* Sn₂GeSi₇ in Cm, neutral Ge antisite on the Sn site (next to 1 Ge and 3 Si), 30 atoms/cell: r2SCAN+rVV10 density of states N(E) averaged over approximately E_F ± 0.4 eV 0.060 states/eV per atom
* PdPtIr₂Si₄ in Pm, neutral Pt vacancy, 32 atoms/cell: MS2 density of states N(E) averaged over approximately E_F ± 0.4 eV 0.162 states/eV per atom
* B5N3As2 in R3m, Sn substituting for As (site 2 of 2), 16.7% Sn: GFN1-xTB (tight binding) density of states N(E) averaged over approximately E_F ± 0.4 eV 0.047 states/eV per atom
* Au₃CuSn₄ in P3̄m1: GGA-PBE density of states N(E) averaged over approximately E_F ± 0.4 eV 0.373 states/eV per atom
* NiCoAs₂ in Pnnm: LDA density of states N(E) averaged over approximately E_F ± 0.4 eV 0.669 states/eV per atom
* GeSi₄C₄Sn in Cm, B substitutional on C (site 1 of 4), 1 out of 12: GGA-PBE density of states N(E) averaged over approximately E_F ± 0.4 eV 0.099 states/eV per atom
* VTa in Pm3̄m: PW91 density of states N(E) averaged over approximately E_F ± 0.4 eV 1.528 states/eV per atom, polarization-averaged intraband plasma energy 8.396 eV, ρ_0λ averaged over transport directions 3.760 10⁻¹⁶ Ω m²
* α-AuSe in C2/m, Br substituting for Se (site 1 of 2), 1 in 12: r²SCAN density of states N(E) averaged over approximately E_F ± 0.4 eV 0.176 states/eV per atom
* NbFeBa₂O₆ in P4/mmm, La substitutional on Ba, x_La = 12.5%: WC (remark: not the ground state) density of states N(E) averaged over approximately E_F ± 0.4 eV 0.228 states/eV per atom, degree of spin polarisation around E_F -43.18 %, total magnetization of the cell 16.24 μ_B, maximum atom-resolved spin moment 3.439 μ_B
* C11b WSi₂, Ga substitutional on Si, -0.5% equibiaxial strain parallel to (001), Ga doping level 25%: RPBE density of states N(E) averaged over approximately E_F ± 0.4 eV 0.283 states/eV per atom
* PdPtFe₆ in P4/mmm, neutral Pt antisite on the Pd site, 32 atoms/cell: GGA-PBEsol density of states N(E) averaged over approximately E_F ± 0.4 eV 1.157 states/eV per atom, degree of spin polarisation around E_F -36.05 %, total magnetization of the cell 65.42 μ_B, maximum atom-resolved spin moment 2.653 μ_B
* Al₆TaTi in Cmmm, Sn substitutional on Al (site 3 of 3), in-plane biaxial strain of +1.5%, (001)-oriented ({110} in the tetragonal setting), 1 of 24 sites doped: LDA density of states N(E) averaged over approximately E_F ± 0.4 eV 0.292 states/eV per atom
* Li in R3̄m, neutral monovacancy, +2% biaxial strain in the (111) plane, 36-atom supercell: LDA density of states N(E) averaged over approximately E_F ± 0.4 eV 0.457 states/eV per atom
* Pt₃SiGe in Cmcm: r²SCAN density of states N(E) averaged over approximately E_F ± 0.4 eV 0.347 states/eV per atom
* Zn₂Cd₄PtPd in Pmm2, neutral Cd vacancy (site 1 of 4), 32 atoms/cell: r2SCAN+rVV10 density of states N(E) averaged over approximately E_F ± 0.4 eV 0.331 states/eV per atom
* fcc Ti, neutral Ti interstitial, 27 atoms/cell: revTPSS density of states N(E) averaged over approximately E_F ± 0.4 eV 1.534 states/eV per atom
* NiTi2 in Fm-3m, Ag substituting for Ni, 1 in 8: SCAN density of states N(E) averaged over approximately E_F ± 0.4 eV 1.211 states/eV per atom, degree of spin polarisation around E_F 23.95 %, total magnetization of the cell 10.68 μ_B, maximum atom-resolved spin moment 0.646 μ_B
* Nb₂TaCN₂ in Immm, neutral Nb vacancy, 30 atoms/cell: GGA-PBEsol density of states N(E) averaged over approximately E_F ± 0.4 eV 0.364 states/eV per atom
* Co₂Mn₂N in Cmmm, O substitutional on N, 1 out of 5: r²SCAN density of states N(E) averaged over approximately E_F ± 0.4 eV 0.597 states/eV per atom, degree of spin polarisation around E_F -3.15 %, total magnetization of the cell 40 μ_B, maximum atom-resolved spin moment 2.676 μ_B
* Cu₂SeBr in R3m, Cl substitutional on Br, x_Cl = 25%: PBE+D3 density of states N(E) averaged over approximately E_F ± 0.4 eV 0.543 states/eV per atom
* TlIn in R-3m, Cd substituting for Tl, 1 in 16: LAK (remark: doubtful) density of states N(E) averaged over approximately E_F ± 0.4 eV 0.638 states/eV per atom
* TaWSSe3 in P3m1: vdW-DF2 (remark: doubtful) density of states N(E) averaged over approximately E_F ± 0.4 eV 0.416 states/eV per atom
* Ag3Au3In2 in Pmm2: LDA density of states N(E) averaged over approximately E_F ± 0.4 eV 0.275 states/eV per atom
* MoVNbWO₁₀ in Pmm2: LAK density of states N(E) averaged over approximately E_F ± 0.4 eV 0.163 states/eV per atom, degree of spin polarisation around E_F -16.34 %, maximum atom-resolved spin moment 0.946 μ_B, mixing energy relative to WV₂MoO₁₀ and WNb₂MoO₁₀ in the P4̄ structure 3.255 meV/atom
* VNb₂N₃ in P6̄m2: GGA-PBEsol density of states N(E) averaged over approximately E_F ± 0.4 eV 0.204 states/eV per atom
* Co₆MoTi in P6̄m2, neutral Co vacancy (site 1 of 2), 24 atoms/cell: GGA-PBE density of states N(E) averaged over approximately E_F ± 0.4 eV 1.175 states/eV per atom, degree of spin polarisation around E_F -11.91 %, total magnetization of the cell 4.12 μ_B, maximum atom-resolved spin moment 0.532 μ_B
* V6Bi3Sb in R3m: optB86b-vdW density of states N(E) averaged over approximately E_F ± 0.4 eV 0.928 states/eV per atom
* GeSiCSn in Pm, B substitutional on C (next to 3 Si and 1 Sn), x_B = 8.33%: revTPSS density of states N(E) averaged over approximately E_F ± 0.4 eV 0.084 states/eV per atom
* RuSrO₃ in Cmcm, neutral O vacancy (5-fold site), 30 atoms/cell: GGA-PBE density of states N(E) averaged over approximately E_F ± 0.4 eV 0.676 states/eV per atom
* MoW₃GeSi₇ in I4mm, neutral Ge antisite on the W site (next to 2 Ge and 8 Si), 24 atoms/cell: r²SCAN density of states N(E) averaged over approximately E_F ± 0.4 eV 0.282 states/eV per atom
* Ta₂AgSb₃ in P4̄m2, neutral Ag vacancy, 24 atoms/cell: r²SCAN density of states N(E) averaged over approximately E_F ± 0.4 eV 0.522 states/eV per atom
* AlGaPN in Pmm2, neutral Ga antisite on the P site, 32 atoms/cell: r²SCAN density of states N(E) averaged over approximately E_F ± 0.4 eV 0.145 states/eV per atom